Simulation summary

- Sr2FeCuP2 in P-6m2: r2SCAN (remark: not the ground state) bulk modulus B 67 GPa